Within PBEsol, SnZnY2N4 (space group Pm, no. 6) is found to have a volume of 15.5 Å^3/atom.
Cd4AuIrBa2 (space group Amm2, no. 38) was studied in LDA, where its average DOS within approximately ±0.2 eV of the Fermi level equals 0.493 states/eV per atom.
Within PBEsol, Sn4Cu3Au (space group C2/m, no. 12) (-2.4% biaxial strain in the (100) plane) is found to have a theoretical E_gap of 0.00 eV.
GaPb2BaO4F (space group I4/mcm, no. 140) was studied in PBEsol, where its orientationally averaged effective hole mass (harmonic average) equals 0.668 m₀.
Within r2SCAN, AlGaIn2Sb2As2 (space group Cm, no. 8) (-0.8% uniaxial strain along [001]) is found to have an energy relative to the unstrained structure of 0.472 meV atom⁻¹ and a tension-positive uniaxial stress of -0.635 GPa.
Pd4Mo (space group I4/m, no. 87) was studied in MACE-MPA-0 (machine-learned potential), where its shear modulus (VRH average) equals 78.82 GPa, its VRH Young's modulus equals 208.2 GPa, its elastic stiffness coefficient c11 equals 276.0 GPa, its elastic stiffness coefficient c12 equals 133.0 GPa, its elastic stiffness coefficient c13 equals 166.3 GPa and its elastic stiffness coefficient c33 equals 258.1 GPa.
Within rSCAN, InGa3PSb3 (space group P3m1) (remark: doubtful: it includes the strain energy of another functional's geometry) is found to have a formation energy per atom of -0.20 eV per atom.
InGaAsSb (space group P3m1) was studied in SCAN, where its theoretical E_gap equals 0.00 eV.
Within SCAN+rVV10, Zr3Pb4O10 (space group I4/mmm, no. 139) (remark: doubtful: it includes the strain energy of another functional's geometry) is found to have a formation energy per atom of -2.52 eV per atom.
TiZrThO6 (space group Cm, no. 8) (-0.8% uniaxial strain along [100]) was studied in DD-RSH-CAM+SOC, where its theoretical direct gap E_g,dir equals 6.493 eV.
Within HSE12s, Re2Sn2Se5Te3 (space group P3m1, no. 156) (remark: doubtful: the average over energy may be far from the value at the Fermi level itself, and can even change the other way) is found to have an average DOS within approximately ±0.4 eV of the Fermi level of 0.325 states/eV per atom.
Mo2AsN (space group Pmm2) was studied in r2SCAN, where its mass density equals 8.842 g/cm3, its average nearest-neighbor distance ⟨d_NN⟩ equals 2.327 Å, its length of lattice vector a equals 2.993 Å, its cell parameter along the b axis equals 3.060 Å, its lattice parameter c equals 17.27 Å and its mean distance between the nitrogen site and the 6 closest atoms equals 2.243 Å.